With MACE-MPA-0 (machine-learned potential), we obtain for Nb3Cd (Pm-3n) a heat of formation of 0.2 eV/atom.

With PBEsol, we obtain for ordered PtS₀.₅Se₀.₅Te (P3m1) (remark: doubtful: it includes the strain energy of another functional's geometry) a heat of formation of -0.3 eV/atom.

With MACE-MPA-0 (machine-learned potential), we obtain for CoNiSi₄ (cobalt nickel silicide) (I4₁/amd) a heat of formation of -0.4 eV/atom.

Calculations on LiTiO₂ (lithium titanium oxide) (P4/mmm) with MACE-MPA-0 (machine-learned potential) yield a heat of formation of -2.7 eV/atom.

With r2SCAN+D3(BJ), we obtain for ordered Mg₀.₅Zn₀.₅Cl₂ (C2/m) (remark: doubtful: it includes the strain energy of another functional's geometry) a heat of formation of -1.8 eV/atom.

Calculations on B19 MoIr with PBEsol yield a heat of formation of -0.4 eV/atom.

Calculations on ordered PbS₀.₆Te₀.₄ (R3̄m) with LDA (remark: doubtful: it includes the strain energy of another functional's geometry) yield a heat of formation of -0.5 eV/atom.

Calculations on CuBiO3 (R-3c) with PBEsol (remark: doubtful: it includes the strain energy of another functional's geometry) yield a heat of formation of -0.8 eV/atom.

With SevenNet-0 (machine-learned potential), we obtain for SrPb₂F₆ (strontium lead fluoride) (P3̄m1) a heat of formation of -2.9 eV/atom.

With PBEsol, we obtain for Hf₂ZrS₃Se₃ (P3m1) (remark: doubtful: it includes the strain energy of another functional's geometry) a heat of formation of -1.6 eV/atom.

Calculations on NiAl (R-3m) with r2SCAN+rVV10 yield a heat of formation of -0.4 eV/atom. Experiment gives NiAl (Pm-3m) a formation enthalpy of -118.5 kJ/mol (298 K).

Calculations on CsRbAgSbCl₆ (F4̄3m) with r2SCAN yield a heat of formation of -1.5 eV/atom.

Calculations on a 2D sheet of Ge₂Sc₂Se₅ (P3̄m1) (1 layer) with rev-vdW-DF2 yield a heat of formation of -1.0 eV/atom.

Calculations on Ag₁₀SbPS₈ (Cm) with PBE+rVV10L (remark: doubtful: it includes the strain energy of another functional's geometry) yield a heat of formation of -0.1 eV/atom.

With PBE, we obtain for Cd2MnS3 (Imm2) (remark: doubtful: it includes the strain energy of another functional's geometry) a heat of formation of -0.7 eV/atom.

Calculations on Sr2Pd3Pt (R-3m) with PET-OMat-S (machine-learned potential) yield a heat of formation of -0.7 eV/atom.

Calculations on Ca₃Hg₃AsP₂ (P6̄) with PBEsol yield a heat of formation of -0.6 eV/atom.

With PBEsol, we obtain for ordered Cd₀.₈Hg₀.₂Te (Imm2) a heat of formation of -0.3 eV/atom.

Calculations on AgRh3 (Pm-3m) with PET-OMat-S (machine-learned potential) yield a heat of formation of 0.3 eV/atom.

With MACE-MPA-0 (machine-learned potential), we obtain for ordered Zr₀.₂₅Hf₀.₇₅O₂ (C2/m) a heat of formation of -3.7 eV/atom.

With PBE+D3(BJ), we obtain for ordered Ga₀.₄Al₀.₆P₀.₄As₀.₆ (Cm) (remark: doubtful: it includes the strain energy of another functional's geometry) a heat of formation of -0.4 eV/atom.

With r2SCAN+D3(BJ), we obtain for SnS2 (I-42d) (remark: doubtful: it includes the strain energy of another functional's geometry) a heat of formation of -0.5 eV/atom. Experimentally, SnS2 (P-3m1) has a formation enthalpy of -154 kJ/mol (298 K).

Calculations on Ta₂TiVC₄ (tantalum titanium vanadium carbide) (C2/m) with PET-OMAD-S (machine-learned potential) yield a heat of formation of -0.7 eV/atom.

Calculations on hexagonal Na3Sb (P63/mmc) with r2SCAN yield a heat of formation of -0.6 eV/atom. Experiment gives Na3Sb (P63/mmc) a formation enthalpy of -47.2 kcal/mol (Na3Bi type, 298 K).

With PBEsol, we obtain for In₂AlGa₃As₆ (indium aluminum gallium arsenide) (C2) a heat of formation of -0.3 eV/atom.

Calculations on Mg2Zn2SiGeO8 (Imm2) with PBE yield a heat of formation of -2.1 eV/atom.

Calculations on θ-aluminium oxide with AM05 (remark: doubtful: it includes the strain energy of another functional's geometry) yield a heat of formation of -2.9 eV/atom. In the lab, Al2O3 (corundum, R-3c) shows a formation enthalpy of -1675.7 kJ/mol (298 K, internally consistent dataset, optimised value).

Calculations on TiPtSe₄ (titanium platinum selenide) (C2/m) with PBE+D3(BJ) yield a heat of formation of -0.7 eV/atom.

Calculations on a 2D sheet of boron arsenide (Fmm2) (1 layer) with PET-OMAD-S (machine-learned potential) (remark: doubtful: it includes the strain energy of another functional's geometry) yield a heat of formation of 0.5 eV/atom.

Calculations on PbSnTe₂ (lead tin telluride) (P4/mmm) with PBEsol yield a heat of formation of -0.3 eV/atom.

With PBE, we obtain for A-type yttrium(III) oxide (remark: doubtful: it includes the strain energy of another functional's geometry) a heat of formation of -3.5 eV/atom. When Y2O3 (cubic, Ia-3) is measured, the formation enthalpy is -455.4 kcal/mol, or -3.95 eV/atom (298 K).

With LDA, we obtain for PbNCSCl (P2₁/m) a heat of formation of -0.4 eV/atom.